Relaxed structures from a DFT study of these cases:
- MoCl5 adsorbed on bare cubic TaN(100), distorted
- the reaction MoCl5 → MoCl4* + Cl* on bare cubic TaN(100), distorted

They can include metastable forms and reference structures, such as a clean host or a free molecule. Learned potentials proposed many of the starting structures, and made any amorphous part.

A slab (Cl5MoN48Ta48, net moment 0.9 μB), relaxed in r2SCAN+rVV10 with the first 32 atoms held:
102
Lattice="12.4087 0 0 0 12.4087 0 0 0 25" pbc="T T F"
N 0 0 6
N 3.102 0 6
N 6.204 0 6
N 9.306 0 6
Ta 1.551 1.551 6
Ta 4.653 1.551 6
Ta 7.755 1.551 6
Ta 10.858 1.551 6
N 0 3.102 6
N 3.102 3.102 6
N 6.204 3.102 6
N 9.306 3.102 6
Ta 1.551 4.653 6
Ta 4.653 4.653 6
Ta 7.755 4.653 6
Ta 10.858 4.653 6
N 0 6.204 6
N 3.102 6.204 6
N 6.204 6.204 6
N 9.306 6.204 6
Ta 1.551 7.755 6
Ta 4.653 7.755 6
Ta 7.755 7.755 6
Ta 10.858 7.755 6
N 0 9.306 6
N 3.102 9.306 6
N 6.204 9.306 6
N 9.306 9.306 6
Ta 1.551 10.858 6
Ta 4.653 10.858 6
Ta 7.755 10.858 6
Ta 10.858 10.858 6
N 7.72 1.742 8.048
Ta 2.945 0.006 8.111
N 10.813 1.369 8.097
N 1.533 1.718 8.13
Ta 3.265 3.089 8.135
Ta 5.988 3.091 8.091
N 7.714 4.442 8.051
N 1.535 4.466 8.118
N 10.818 4.817 8.112
Ta 2.943 6.182 8.109
N 10.806 7.546 8.105
N 4.632 7.572 8.135
N 1.57 7.919 8.15
N 7.825 7.919 8.098
Ta 3.259 9.294 8.107
N 1.571 10.673 8.139
N 7.822 10.674 8.103
N 4.629 11.018 8.141
N 10.809 11.046 8.113
Ta 6.339 0.009 8.227
Ta 9.096 0.025 8.186
N 4.63 1.371 8.197
Ta 9.461 3.096 8.175
Ta 12.242 3.092 8.196
N 4.627 4.811 8.188
Ta 0.091 6.2 8.217
Ta 6.341 6.175 8.222
Ta 9.099 6.156 8.19
Ta 6.122 9.299 8.212
Ta 9.534 9.297 8.15
Ta 12.271 9.295 8.166
Ta 0.091 12.396 8.217
Ta 1.419 1.437 10.221
Ta 10.971 1.476 10.213
Ta 10.974 4.71 10.222
Ta 1.418 4.753 10.215
Ta 1.413 7.656 10.235
Ta 10.95 7.668 10.216
Ta 7.619 7.844 10.223
Ta 4.772 7.863 10.235
Ta 4.771 10.722 10.24
Ta 7.619 10.743 10.225
Ta 1.409 10.942 10.228
Ta 10.949 10.927 10.219
Ta 7.784 1.407 10.25
N 2.985 3.09 10.306
N 6.336 3.089 10.333
N 9.351 3.092 10.323
Ta 7.793 4.772 10.251
N 3.058 6.225 10.309
N 3.055 12.364 10.311
N 9.318 6.275 10.413
N 3.1 9.294 10.35
N 9.331 9.295 10.353
N 9.316 12.315 10.411
Ta 4.662 1.641 10.487
N 0.004 3.091 10.542
Ta 4.66 4.532 10.483
N 6.13 6.204 10.466
N 6.128 12.377 10.473
N 0.016 9.296 10.553
N 12.385 6.204 10.887
N 6.212 9.292 10.95
N 12.383 12.391 10.883
Mo 5.864 3.087 12.508
Cl 7.723 1.402 12.705
Cl 7.723 4.772 12.706
Cl 4.159 1.377 12.825
Cl 4.161 4.798 12.821
Cl 5.981 3.087 14.891

A slab (Cl5MoN48Ta48), relaxed in r2SCAN+rVV10 with the first 32 atoms held:
102
Lattice="12.4087 0 0 0 12.4087 0 0 0 25" pbc="T T F"
N 0 0 6
N 3.102 0 6
N 6.204 0 6
N 9.306 0 6
Ta 1.551 1.551 6
Ta 4.653 1.551 6
Ta 7.755 1.551 6
Ta 10.858 1.551 6
N 0 3.102 6
N 3.102 3.102 6
N 6.204 3.102 6
N 9.306 3.102 6
Ta 1.551 4.653 6
Ta 4.653 4.653 6
Ta 7.755 4.653 6
Ta 10.858 4.653 6
N 0 6.204 6
N 3.102 6.204 6
N 6.204 6.204 6
N 9.306 6.204 6
Ta 1.551 7.755 6
Ta 4.653 7.755 6
Ta 7.755 7.755 6
Ta 10.858 7.755 6
N 0 9.306 6
N 3.102 9.306 6
N 6.204 9.306 6
N 9.306 9.306 6
Ta 1.551 10.858 6
Ta 4.653 10.858 6
Ta 7.755 10.858 6
Ta 10.858 10.858 6
N 4.691 1.513 8.101
N 10.962 1.5 8.149
N 1.569 1.749 8.077
N 7.5 1.73 8.1
Ta 3.326 3.283 8.141
N 7.771 4.715 8.089
N 10.648 4.732 8.087
Ta 3.289 6.225 8.134
Ta 6.005 6.18 8.121
N 1.554 7.674 8.114
N 7.576 7.716 8.089
N 11.023 7.662 8.114
Ta 3.286 9.078 8.143
N 7.754 10.687 8.092
N 4.62 10.874 8.091
N 10.757 10.932 8.119
Ta 3.006 0.027 8.229
Ta 9.175 0.077 8.157
Ta 9.248 3.047 8.231
Ta 6.023 3.334 8.158
Ta 12.405 3.277 8.165
N 1.738 4.669 8.161
Ta 9.251 6.392 8.205
Ta 6.009 9.112 8.157
Ta 9.306 9.13 8.176
Ta 0.021 9.349 8.191
N 1.766 10.688 8.152
Ta 0.147 12.361 8.163
Ta 6.285 12.369 8.235
Ta 0.042 6.046 8.258
N 4.608 4.789 8.95
N 4.699 7.645 8.943
Ta 1.63 1.383 10.175
Ta 4.619 1.405 10.184
Ta 7.87 1.559 10.196
Ta 10.858 1.58 10.208
Ta 1.47 4.642 10.247
Ta 10.844 4.581 10.188
Ta 11.005 7.856 10.235
Ta 11.029 10.705 10.247
Ta 4.75 10.938 10.19
Ta 7.765 11.008 10.179
Ta 7.884 4.573 10.329
Ta 7.859 7.843 10.304
Ta 1.383 7.851 10.256
N 6.29 9.394 10.349
Ta 1.456 10.715 10.257
N 3.083 3.005 10.38
N 6.2 3.059 10.414
N 9.402 6.23 10.389
N 3.07 9.278 10.387
N 9.348 9.38 10.427
N 0.054 3.035 10.476
N 9.41 12.398 10.459
N 12.384 12.394 10.493
N 6.287 0.077 10.615
N 9.381 3.04 10.593
N 12.353 6.149 10.561
N 2.946 6.191 10.587
N 6.311 6.18 10.602
N 3.06 12.262 10.59
Ta 4.808 4.562 10.935
Ta 4.497 7.449 10.934
N 0.021 9.305 11.051
Cl 7.817 4.5 12.795
Mo 5.939 6.171 12.822
Cl 7.803 7.881 12.764
Cl 4.192 4.456 13.277
Cl 4.347 8.026 13.27
Cl 6.28 6.175 15.186

A slab (Cl5MoN48Ta48, net moment 0.5 μB), relaxed in r2SCAN+rVV10 with the first 32 atoms held:
102
Lattice="12.4087 0 0 0 12.4087 0 0 0 25" pbc="T T F"
N 0 0 6
N 3.102 0 6
N 6.204 0 6
N 9.306 0 6
Ta 1.551 1.551 6
Ta 4.653 1.551 6
Ta 7.755 1.551 6
Ta 10.858 1.551 6
N 0 3.102 6
N 3.102 3.102 6
N 6.204 3.102 6
N 9.306 3.102 6
Ta 1.551 4.653 6
Ta 4.653 4.653 6
Ta 7.755 4.653 6
Ta 10.858 4.653 6
N 0 6.204 6
N 3.102 6.204 6
N 6.204 6.204 6
N 9.306 6.204 6
Ta 1.551 7.755 6
Ta 4.653 7.755 6
Ta 7.755 7.755 6
Ta 10.858 7.755 6
N 0 9.306 6
N 3.102 9.306 6
N 6.204 9.306 6
N 9.306 9.306 6
Ta 1.551 10.858 6
Ta 4.653 10.858 6
Ta 7.755 10.858 6
Ta 10.858 10.858 6
N 4.695 7.558 8.048
Ta 9.153 0.008 8.107
N 4.59 1.379 8.101
N 1.605 1.748 8.104
N 7.775 1.726 8.137
Ta 9.466 3.111 8.109
N 1.599 4.484 8.11
N 10.875 4.828 8.119
N 4.691 4.857 8.052
Ta 6.422 6.204 8.091
Ta 9.148 6.207 8.134
N 10.879 7.579 8.132
N 1.593 7.932 8.096
Ta 9.466 9.288 8.111
N 1.604 10.659 8.117
N 7.785 10.69 8.14
N 4.589 11.032 8.102
N 10.837 11.032 8.136
Ta 0.141 0 8.166
Ta 2.878 -0.001 8.151
Ta 6.29 0.001 8.212
N 10.846 1.379 8.155
Ta 3.315 3.141 8.186
Ta 6.07 3.125 8.228
Ta 12.323 3.096 8.218
N 7.785 4.485 8.193
Ta 0.17 6.205 8.195
Ta 2.949 6.21 8.175
N 7.78 7.925 8.196
Ta 3.313 9.272 8.19
Ta 6.072 9.29 8.222
Ta 12.32 9.311 8.218
Ta 7.642 1.428 10.238
Ta 4.795 1.451 10.225
Ta 1.462 1.628 10.217
Ta 11.003 1.64 10.239
Ta 10.997 4.539 10.217
Ta 1.439 4.581 10.222
Ta 1.444 7.817 10.212
Ta 4.624 7.887 10.249
Ta 10.994 7.857 10.221
Ta 1.465 10.777 10.22
Ta 11.002 10.762 10.226
Ta 4.796 10.961 10.225
Ta 7.641 10.979 10.239
N 9.357 3.068 10.31
Ta 4.633 4.521 10.253
N 3.063 6.199 10.321
N 6.078 6.206 10.333
N 9.429 6.202 10.307
N 9.358 9.337 10.313
N 9.314 -0.001 10.351
N 3.098 3.022 10.408
N 3.097 9.389 10.415
N 3.082 12.407 10.352
N 6.288 3.084 10.472
Ta 7.752 4.759 10.484
N 0.002 6.202 10.541
Ta 7.754 7.647 10.488
N 6.284 9.321 10.467
N 12.399 12.405 10.553
N 0.03 3.091 10.894
N 0.031 9.312 10.877
N 6.201 0.001 10.953
Mo 6.548 6.205 12.51
Cl 4.695 4.516 12.708
Cl 4.687 7.887 12.705
Cl 8.255 4.495 12.823
Cl 8.251 7.917 12.826
Cl 6.432 6.207 14.893

A slab (Cl5MoN48Ta48, net moment 0.6 μB), relaxed in r2SCAN+rVV10 with the first 32 atoms held:
102
Lattice="12.4087 0 0 0 12.4087 0 0 0 25" pbc="T T F"
N 0 0 6
N 3.102 0 6
N 6.204 0 6
N 9.306 0 6
Ta 1.551 1.551 6
Ta 4.653 1.551 6
Ta 7.755 1.551 6
Ta 10.858 1.551 6
N 0 3.102 6
N 3.102 3.102 6
N 6.204 3.102 6
N 9.306 3.102 6
Ta 1.551 4.653 6
Ta 4.653 4.653 6
Ta 7.755 4.653 6
Ta 10.858 4.653 6
N 0 6.204 6
N 3.102 6.204 6
N 6.204 6.204 6
N 9.306 6.204 6
Ta 1.551 7.755 6
Ta 4.653 7.755 6
Ta 7.755 7.755 6
Ta 10.858 7.755 6
N 0 9.306 6
N 3.102 9.306 6
N 6.204 9.306 6
N 9.306 9.306 6
Ta 1.551 10.858 6
Ta 4.653 10.858 6
Ta 7.755 10.858 6
Ta 10.858 10.858 6
N 4.723 4.844 8.049
N 4.541 1.35 8.114
N 10.79 1.434 8.124
N 1.608 1.748 8.12
N 7.801 1.738 8.135
Ta 9.41 3.216 8.15
N 1.568 4.48 8.085
N 7.647 4.475 8.064
N 10.961 4.843 8.139
Ta 6.4 6.252 8.097
N 10.856 7.564 8.127
N 1.635 7.939 8.107
Ta 3.357 9.261 8.119
Ta 9.49 9.296 8.106
N 1.594 10.665 8.096
N 7.784 10.678 8.127
N 4.612 11.017 8.089
Ta 9.15 12.404 8.101
Ta 0.123 0.021 8.178
Ta 2.869 0.002 8.155
Ta 3.29 3.143 8.198
Ta 6.014 3.07 8.173
Ta 12.321 3.102 8.226
Ta 9.186 6.129 8.191
Ta 0.192 6.223 8.203
Ta 2.965 6.189 8.185
N 4.68 7.556 8.187
N 7.847 7.899 8.204
Ta 6.097 9.262 8.206
Ta 12.329 9.308 8.211
N 10.848 11.038 8.171
Ta 6.287 12.406 8.204
Ta 4.779 1.408 10.224
Ta 7.603 1.438 10.236
Ta 1.448 1.62 10.223
Ta 10.965 1.672 10.226
Ta 4.588 4.506 10.236
Ta 1.46 4.599 10.215
Ta 11.01 4.581 10.238
Ta 1.454 7.831 10.214
Ta 11 7.871 10.22
Ta 1.451 10.806 10.203
Ta 11.01 10.769 10.247
Ta 4.784 10.955 10.208
Ta 7.652 11.015 10.231
N 9.305 0.025 10.345
Ta 7.895 4.703 10.257
N 6.204 6.076 10.333
N 3.097 6.232 10.34
N 3.12 9.357 10.277
N 9.36 9.356 10.306
N 3.083 3 10.423
N 6.234 3.077 10.401
N 9.323 3.067 10.375
N 9.411 6.271 10.359
N 3.055 12.39 10.373
Ta 4.821 7.735 10.478
Ta 7.67 7.757 10.49
N 6.255 9.403 10.477
N 12.367 0.023 10.554
N 0.008 6.209 10.56
N 0.034 3.106 10.872
N 0.055 9.32 10.873
N 6.202 12.401 10.965
Mo 6.25 6.494 12.535
Cl 4.568 4.633 12.695
Cl 7.979 4.704 12.71
Cl 4.484 8.156 12.831
Cl 7.992 8.17 12.844
Cl 6.23 6.381 14.913

A slab (Cl5MoN48Ta48, net moment 0.4 μB), relaxed in r2SCAN+rVV10 with the first 32 atoms held:
102
Lattice="12.4087 0 0 0 12.4087 0 0 0 25" pbc="T T F"
N 0 0 6
N 3.102 0 6
N 6.204 0 6
N 9.306 0 6
Ta 1.551 1.551 6
Ta 4.653 1.551 6
Ta 7.755 1.551 6
Ta 10.858 1.551 6
N 0 3.102 6
N 3.102 3.102 6
N 6.204 3.102 6
N 9.306 3.102 6
Ta 1.551 4.653 6
Ta 4.653 4.653 6
Ta 7.755 4.653 6
Ta 10.858 4.653 6
N 0 6.204 6
N 3.102 6.204 6
N 6.204 6.204 6
N 9.306 6.204 6
Ta 1.551 7.755 6
Ta 4.653 7.755 6
Ta 7.755 7.755 6
Ta 10.858 7.755 6
N 0 9.306 6
N 3.102 9.306 6
N 6.204 9.306 6
N 9.306 9.306 6
Ta 1.551 10.858 6
Ta 4.653 10.858 6
Ta 7.755 10.858 6
Ta 10.858 10.858 6
N 7.718 7.955 8.048
N 4.628 1.378 8.135
N 10.806 1.351 8.104
N 7.822 1.723 8.101
Ta 3.257 3.101 8.107
N 1.57 4.479 8.137
N 7.82 4.479 8.101
N 4.627 4.824 8.143
N 10.806 4.851 8.116
Ta 2.942 6.221 8.111
N 10.811 7.582 8.095
N 1.531 7.932 8.134
Ta 3.262 9.304 8.135
Ta 5.987 9.306 8.091
N 1.532 10.679 8.117
N 7.714 10.656 8.051
N 10.817 11.031 8.112
Ta 2.941 12.396 8.11
Ta 0.09 0.006 8.217
N 1.569 1.725 8.153
Ta 6.12 3.103 8.212
Ta 9.532 3.101 8.15
Ta 12.269 3.102 8.167
Ta 0.089 6.202 8.217
Ta 6.336 6.224 8.227
Ta 9.094 6.239 8.186
N 4.627 7.586 8.196
Ta 9.46 9.309 8.175
Ta 12.24 9.306 8.196
N 4.625 11.025 8.192
Ta 6.338 12.389 8.225
Ta 9.097 12.369 8.189
Ta 1.41 1.467 10.236
Ta 10.947 1.48 10.215
Ta 4.768 1.676 10.236
Ta 7.615 1.654 10.225
Ta 4.769 4.534 10.24
Ta 7.615 4.554 10.224
Ta 10.945 4.736 10.22
Ta 1.407 4.752 10.227
Ta 7.78 7.624 10.25
Ta 1.416 7.657 10.222
Ta 10.968 7.699 10.212
Ta 10.969 10.929 10.221
Ta 1.417 10.972 10.215
N 3.054 0.036 10.309
N 3.052 6.176 10.312
N 2.982 9.311 10.307
N 6.332 9.308 10.332
N 9.347 9.312 10.323
Ta 7.786 10.99 10.251
N 9.314 0.086 10.411
N 3.097 3.105 10.351
N 9.328 3.106 10.354
N 9.312 6.126 10.41
N 6.125 0.018 10.468
N 6.124 6.189 10.473
Ta 4.657 7.864 10.486
N 0.001 9.312 10.542
Ta 4.659 10.754 10.484
N 0.012 3.108 10.554
N 12.381 0.013 10.882
N 12.377 6.202 10.878
N 6.209 3.103 10.951
Mo 5.862 9.309 12.509
Cl 7.722 7.625 12.705
Cl 7.719 10.995 12.706
Cl 4.159 7.598 12.825
Cl 4.157 11.02 12.822
Cl 5.98 9.311 14.892

A slab (Cl5MoN48Ta48, net moment 3.3 μB), relaxed in r2SCAN+rVV10 with the first 32 atoms held:
102
Lattice="12.4087 0 0 0 12.4087 0 0 0 25" pbc="T T F"
N 0 0 6
N 3.102 0 6
N 6.204 0 6
N 9.306 0 6
Ta 1.551 1.551 6
Ta 4.653 1.551 6
Ta 7.755 1.551 6
Ta 10.858 1.551 6
N 0 3.102 6
N 3.102 3.102 6
N 6.204 3.102 6
N 9.306 3.102 6
Ta 1.551 4.653 6
Ta 4.653 4.653 6
Ta 7.755 4.653 6
Ta 10.858 4.653 6
N 0 6.204 6
N 3.102 6.204 6
N 6.204 6.204 6
N 9.306 6.204 6
Ta 1.551 7.755 6
Ta 4.653 7.755 6
Ta 7.755 7.755 6
Ta 10.858 7.755 6
N 0 9.306 6
N 3.102 9.306 6
N 6.204 9.306 6
N 9.306 9.306 6
Ta 1.551 10.858 6
Ta 4.653 10.858 6
Ta 7.755 10.858 6
Ta 10.858 10.858 6
N 7.762 1.7 8.027
Ta 2.909 0.003 8.146
N 4.633 1.338 8.083
N 10.841 1.373 8.129
N 1.565 1.737 8.149
Ta 9.474 3.098 8.109
N 1.561 4.454 8.112
N 7.746 4.475 8.113
Ta 2.91 6.199 8.139
Ta 9.137 6.199 8.13
N 4.636 7.561 8.119
N 10.847 7.571 8.138
N 1.578 7.936 8.132
Ta 3.287 9.303 8.125
Ta 9.456 9.301 8.131
N 1.568 10.674 8.116
N 7.757 10.666 8.118
N 4.634 11.045 8.132
N 10.855 11.021 8.137
Ta 9.127 12.386 8.114
Ta 3.294 3.082 8.155
Ta 6.043 3.067 8.192
N 4.635 4.829 8.161
N 10.847 4.824 8.154
Ta 0.131 6.2 8.22
N 7.75 7.92 8.172
Ta 12.298 9.302 8.244
Ta 0.123 0.015 8.25
Ta 12.274 3.084 8.28
Ta 6.333 6.187 8.296
Ta 6.076 9.316 8.268
Ta 6.344 12.399 8.253
Ta 1.447 1.516 10.233
Ta 10.957 4.586 10.229
Ta 1.476 4.678 10.206
Ta 4.725 4.703 10.227
Ta 7.679 7.697 10.25
Ta 1.463 7.767 10.226
Ta 4.721 7.786 10.215
Ta 10.959 7.817 10.229
Ta 1.443 10.843 10.217
Ta 4.686 10.802 10.215
Ta 10.937 10.764 10.223
Ta 7.679 1.453 10.305
Ta 4.74 1.612 10.327
Ta 10.912 1.629 10.337
N 9.299 3.133 10.252
Ta 7.674 4.733 10.317
N 9.336 12.396 10.265
N 3.108 3.128 10.378
N 6.244 3.142 10.381
N 3.07 6.214 10.416
N 9.328 6.219 10.373
N 3.102 9.295 10.427
N 9.312 9.289 10.386
Ta 7.661 10.954 10.366
N 3.053 12.396 10.383
N 6.08 12.396 10.48
N 12.376 6.208 10.631
N 6.232 9.299 10.616
N 12.356 12.383 10.596
N 0.083 3.121 10.676
N 6.129 6.253 10.695
N 0.036 9.296 10.76
Cl 10.313 1.695 12.82
Cl 5.162 1.759 12.811
Cl 7.821 4.253 12.833
Cl 7.826 11.444 12.789
Mo 7.796 1.756 12.984
Cl 7.521 1.176 15.263

A slab (Cl5MoN48Ta48, net moment 0.5 μB), relaxed in r2SCAN+rVV10 with the first 32 atoms held:
102
Lattice="12.4087 0 0 0 12.4087 0 0 0 25" pbc="T T F"
N 0 0 6
N 3.102 0 6
N 6.204 0 6
N 9.306 0 6
Ta 1.551 1.551 6
Ta 4.653 1.551 6
Ta 7.755 1.551 6
Ta 10.858 1.551 6
N 0 3.102 6
N 3.102 3.102 6
N 6.204 3.102 6
N 9.306 3.102 6
Ta 1.551 4.653 6
Ta 4.653 4.653 6
Ta 7.755 4.653 6
Ta 10.858 4.653 6
N 0 6.204 6
N 3.102 6.204 6
N 6.204 6.204 6
N 9.306 6.204 6
Ta 1.551 7.755 6
Ta 4.653 7.755 6
Ta 7.755 7.755 6
Ta 10.858 7.755 6
N 0 9.306 6
N 3.102 9.306 6
N 6.204 9.306 6
N 9.306 9.306 6
Ta 1.551 10.858 6
Ta 4.653 10.858 6
Ta 7.755 10.858 6
Ta 10.858 10.858 6
Ta 2.908 0.021 8.136
N 10.827 1.377 8.124
N 1.555 1.743 8.107
N 7.752 1.708 8.086
Ta 3.308 3.094 8.136
Ta 6.013 3.095 8.068
Ta 9.455 3.112 8.135
N 1.554 4.461 8.09
N 7.735 4.468 8.074
N 10.847 4.831 8.149
Ta 2.898 6.186 8.129
Ta 9.142 6.182 8.143
N 4.633 7.55 8.094
N 10.827 7.585 8.139
N 1.596 7.929 8.115
N 7.751 7.915 8.126
Ta 3.285 9.307 8.136
Ta 9.459 9.323 8.1
N 1.594 10.69 8.107
N 7.729 10.693 8.132
N 10.851 11.037 8.139
Ta 9.125 12.39 8.13
Ta 0.129 0.004 8.209
N 4.628 1.382 8.217
Ta 12.289 3.103 8.242
N 4.622 4.813 8.203
Ta 0.125 6.21 8.206
Ta 6.062 9.323 8.244
Ta 12.326 9.309 8.215
N 4.627 11.057 8.158
Ta 6.32 0.025 8.314
Ta 6.318 6.154 8.272
Ta 1.438 1.554 10.2
Ta 10.964 1.641 10.215
Ta 10.955 4.59 10.226
Ta 1.431 4.675 10.189
Ta 7.662 7.71 10.204
Ta 1.421 7.836 10.224
Ta 4.677 7.833 10.184
Ta 10.97 7.854 10.23
Ta 1.417 10.802 10.221
Ta 4.709 10.811 10.231
Ta 10.956 10.774 10.231
Ta 7.742 1.367 10.285
N 3.029 3.115 10.301
N 6.285 3.112 10.317
N 9.317 3.109 10.321
Ta 7.745 4.824 10.26
N 3.047 6.233 10.307
N 9.322 9.284 10.314
N 3.048 12.4 10.326
N 9.372 12.381 10.323
N 9.359 6.265 10.361
N 3.09 9.322 10.441
Ta 7.673 10.886 10.399
Ta 4.682 1.587 10.509
Ta 4.677 4.643 10.499
N 6.079 6.261 10.547
N 12.368 6.231 10.604
N 6.204 9.276 10.568
N 6.073 12.385 10.596
N 12.361 12.402 10.596
N 0.035 3.113 10.752
N 0.003 9.316 10.892
Mo 5.839 3.155 12.349
Cl 7.727 1.561 12.752
Cl 7.7 4.827 12.756
Cl 7.95 10.682 12.756
Cl 4.194 1.477 12.909
Cl 4.175 4.819 12.895
